DFT results

We ran PBEsol on Ga8GeAs7 (Fmm2) (close pair) and found that its closest separation of the Ge atom pair is 3.888 Å.